DFT (PBEsol) run on BaAc2BeO5 (space group I4/mcm) finished: theoretical density = 8.53 g cm⁻³